Simulation summary

According to transition-state theory on rev-vdW-DF2//r2SCAN+rVV10, the reaction [C2H5O]* + Hf(NEtMe)4 → NEtMe* + [C2H5O]Hf(NEtMe)3 (Hf(NEtMe)4 = tetrakis(ethylmethylamido)hafnium) at a full inhibitor layer of ethanol (bound by EtOH → C2H5O* + ½ H2; 6.7 per nm²), less one molecule per cell, on W (110), bare (1.48 nm² cell, gas at 10 Pa) (remark: not checked against measurements; an inhibitor lifts off the surface, over an unknown barrier; from a constrained structure, not a true saddle; the final products' energy is unknown; the reference layer relaxed to a lower form; with estimated vibrations) has a log10 of the net rate per site in s⁻¹, ignoring competing reactions (150 °C) of -39.5, a log10 of the net rate per site in s⁻¹, ignoring competing reactions (250 °C) of -33.3 and a log10 of the net rate per site in s⁻¹, ignoring competing reactions (350 °C) of -29.1.
According to transition-state theory on optB88-vdW//r2SCAN+rVV10, the reaction CoCp2 → C10H9Co* + H* (by C-H scission; CoCp2 = bis(cyclopentadienyl)cobalt) on Cu$_{2}$O(100) surface bearing 5.6 bridging OH groups per nm², representing the native oxide of copper (1.43 nm² cell, gas at 10 Pa) (remark: r2SCAN+rVV10 missed its lab check on sticking probabilities; a by-product's leaving isn't counted; a higher saddle may lie on the way; the product can fall back, so it assumes a further step that takes 1 s; with estimated vibrations) has a log10 of the net rate per site in s⁻¹, ignoring competing reactions (150 °C) of -6.6, a log10 of the net rate per site in s⁻¹, ignoring competing reactions (250 °C) of -6.5, a log10 of the net rate per site in s⁻¹, ignoring competing reactions (350 °C) of -7.6 and a log10 of the net rate per site in s⁻¹, ignoring competing reactions (450 °C) of -8.5.
At the transition-state theory on rev-vdW-DF2//r2SCAN+rVV10 level, the reaction [CHO2]* + Mo(CO)6 → [CHO2]Mo(CO)5* + CO at a full inhibitor layer of HCOOH (bound by HCOOH + NH2* → CHO2* + NH3; 4.3 per nm²), less one molecule per cell, on a-Si$_{3}$N$_{4}$ slab terminated by NH$_{2}$ (4.3 nm⁻²) and NH (4.3 nm⁻²) (1.16 nm² cell, gas at 10 Pa) (remark: not checked against measurements; its edge-sharing tetrahedra may be unusually reactive; one patch of a glass that a learned potential made; the slab has a lower form; with estimated vibrations) shows a log10 of the net rate per site in s⁻¹, ignoring competing reactions (150 °C) of -8.8, a log10 of the net rate per site in s⁻¹, ignoring competing reactions (250 °C) of -7.0 and a log10 of the net rate per site in s⁻¹, ignoring competing reactions (350 °C) of -5.7.
According to transition-state theory on optB88-vdW//r2SCAN+rVV10, the reaction RuO4 → RuO4* (between the inhibitors) at a full inhibitor layer of benzotriazole (bound by benzotriazole → C6H4N3* + ½ H2; 4.7 per nm²) on Cu (111), bare (1.48 nm² cell, gas at 10 Pa) (remark: not checked against measurements; from a constrained structure, not a true saddle; the adsorbed precursor is ionized, so this holds only at about one per cell; the inhibitors move aside, over an unknown barrier; the top may be a constrained point on the way into the layer; with estimated vibrations) has a log10 of the net rate per site in s⁻¹, ignoring competing reactions (150 °C) of -10.8, a log10 of the net rate per site in s⁻¹, ignoring competing reactions (250 °C) of -8.6 and a log10 of the net rate per site in s⁻¹, ignoring competing reactions (350 °C) of -7.1.
At the transition-state theory on rev-vdW-DF2//r2SCAN+rVV10 level, the reaction HfCp(NMe2)3 → C11H22HfN3* + H* (by C-H scission; HfCp(NMe2)3 = (cyclopentadienyl)tris(dimethylamido)hafnium) at a full inhibitor layer of benzenethiol (bound by PhSH → C6H5* + S* + ½ H2; 1.9 per nm²), less one molecule per cell, on bare Ru(0001) (1.57 nm² cell, gas at 10 Pa) (remark: not checked against measurements; assumes that the H is carried off; with estimated vibrations) shows a log10 of the net rate per site in s⁻¹, ignoring competing reactions (150 °C) of 3.8, a log10 of the net rate per site in s⁻¹, ignoring competing reactions (250 °C) of 4.0 and a log10 of the net rate per site in s⁻¹, ignoring competing reactions (350 °C) of 2.8.
According to transition-state theory on HSE06-D3(BJ)//r2SCAN+rVV10, the reaction [C2H3O2]* + HfCp(NMe2)3 → NMe2* + [C2H3O2]Hf(C5H5)(NMe2)2 (HfCp(NMe2)3 = (cyclopentadienyl)tris(dimethylamido)hafnium) at a full inhibitor layer of acetic acid (bound by AcOH + OH* → C2H3O2* + H2O; 3.4 per nm²), less one molecule per cell, on a-SiO$_{2}$ with a surface OH coverage of 4.1 per nm² (1.45 nm² cell, gas at 10 Pa) (remark: not checked against measurements; an unconfirmed saddle; one patch of a glass that a learned potential made; the separated products may be too high; the slab has a lower form; with estimated vibrations) has a log10 of the net rate per site in s⁻¹, ignoring competing reactions (150 °C) of -9.8, a log10 of the net rate per site in s⁻¹, ignoring competing reactions (250 °C) of -8.9 and a log10 of the net rate per site in s⁻¹, ignoring competing reactions (350 °C) of -8.3.
At the transition-state theory on rev-vdW-DF2//r2SCAN+rVV10 level, the reaction [C6H5N]H* + MoCp2H2 → [C6H5N]MoH(C5H5)2* + H2 (MoCp2H2 = bis(cyclopentadienyl)dihydridomolybdenum) at a full inhibitor layer of aniline (bound by aniline → C6H6N* + ½ H2; 4.5 per nm²), less one molecule per cell, on bare TiN(100) slab (1.78 nm² cell, gas at 10 Pa) (remark: not checked against measurements; a higher saddle may lie on the way; a spectator ligand has slipped on or left its metal; an unconfirmed saddle; other bonds change too; with estimated vibrations) shows a log10 of the net rate per site in s⁻¹, ignoring competing reactions (150 °C) of -39.1, a log10 of the net rate per site in s⁻¹, ignoring competing reactions (250 °C) of -31.8 and a log10 of the net rate per site in s⁻¹, ignoring competing reactions (350 °C) of -26.8.
According to transition-state theory on ωB97M-V//r2SCAN+rVV10, the reaction [C4H4N]* + Hf(NMe2)4 → NMe2* + [C4H4N]Hf(NMe2)3 (Hf(NMe2)4 = tetrakis(dimethylamido)hafnium) at a full inhibitor layer of pyrrole (bound by pyrrole + OH* → C4H4N* + H2O; 3.3 per nm²), less one molecule per cell, on a-HfO$_{2}$ with a surface OH coverage of 6.7 per nm² (1.19 nm² cell, gas at 10 Pa) (remark: not checked against measurements; from a constrained structure, not a true saddle; one patch of a glass that a learned potential made; the products lie above the transition state; with estimated vibrations) has a log10 of the net rate per site in s⁻¹, ignoring competing reactions (150 °C) of -1.8, a log10 of the net rate per site in s⁻¹, ignoring competing reactions (250 °C) of -2.7 and a log10 of the net rate per site in s⁻¹, ignoring competing reactions (350 °C) of -3.5.
At the transition-state theory on rev-vdW-DF2//r2SCAN+rVV10 level, the reaction MoCl5 → MoCl5* (between the inhibitors) at a full inhibitor layer of butanethiol (bound by BuSH → C4H9S* + ½ H2; 5.9 per nm²) on Mo (110), bare (1.54 nm² cell, gas at 10 Pa) (remark: not checked against measurements; each molecule is taken to wait as the bound ion; from a constrained structure, not a true saddle; its electronic state is in doubt; the adsorbed precursor is ionized, so this holds only at about one per cell; the inhibitors move aside, over an unknown barrier; the top may be a constrained point on the way into the layer; with estimated vibrations) shows a log10 of the net rate per site in s⁻¹, ignoring competing reactions (250 °C) of -18.3, a log10 of the net rate per site in s⁻¹, ignoring competing reactions (400 °C) of -14.4 and a log10 of the net rate per site in s⁻¹, ignoring competing reactions (550 °C) of -11.8.
According to transition-state theory on optB88-vdW//r2SCAN+rVV10, the reaction [C2F3O2]* + MoO2Cl2 → Cl* + [C2F3O2]MoO2Cl* at a full inhibitor layer of CF3COOH (bound by CF3COOH + OH* → C2O2F3* + H2O; 3.6 per nm²), less one molecule per cell, on a-Al$_{2}$O$_{3}$ with a surface OH coverage of 7.2 per nm² (1.11 nm² cell, gas at 10 Pa) (remark: not checked against measurements; in the adsorbed product the ligand only bridges to the surface; one patch of a glass that a learned potential made; the product can fall back, so it assumes a further step that takes 1 s; the slab has a lower form; with estimated vibrations) has a log10 of the net rate per site in s⁻¹, ignoring competing reactions (250 °C) of -16.5, a log10 of the net rate per site in s⁻¹, ignoring competing reactions (400 °C) of -16.1 and a log10 of the net rate per site in s⁻¹, ignoring competing reactions (550 °C) of -15.8.
According to transition-state theory on ωB97M-V//r2SCAN+rVV10, the reaction [C4H9S]* + MoO2Cl2 → Cl* + [C4H9S]MoO2Cl at a full inhibitor layer of butanethiol (bound by BuSH + OH* → C4H9S* + H2O; 2.7 per nm²) on a-TiO$_{2}$ with a surface OH coverage of 4.1 per nm² (1.46 nm² cell, gas at 10 Pa) (remark: not checked against measurements; in the adsorbed product the ligand only bridges to the surface; no saddle was found; one patch of a glass that a learned potential made; the products lie above the transition state; with estimated vibrations) has a log10 of the net rate per site in s⁻¹, ignoring competing reactions (250 °C) of 3.3, a log10 of the net rate per site in s⁻¹, ignoring competing reactions (400 °C) of 3.7 and a log10 of the net rate per site in s⁻¹, ignoring competing reactions (550 °C) of 3.9.
At the transition-state theory on rev-vdW-DF2//r2SCAN+rVV10 level, the reaction N-H* + SiMe3(NMe2) → N-SiMe3* + HNMe2 (SiMe3(NMe2) = (dimethylamino)trimethylsilane) on amorphous Si$_{2}$N$_{2}$O (1.7 NH$_{2}$/nm², 3.4 OH/nm², 3.4 NH/nm²) (1.18 nm² cell, gas at 10 Pa) (remark: this method missed its lab check on sticking probabilities; its edge-sharing tetrahedra may be unusually reactive; one patch of a glass that a learned potential made; the slab has a lower form; with estimated vibrations) shows a log10 of the net rate per site in s⁻¹, ignoring competing reactions (150 °C) of -9.3, a log10 of the net rate per site in s⁻¹, ignoring competing reactions (250 °C) of -8.0, a log10 of the net rate per site in s⁻¹, ignoring competing reactions (350 °C) of -7.1 and a log10 of the net rate per site in s⁻¹, ignoring competing reactions (450 °C) of -6.5.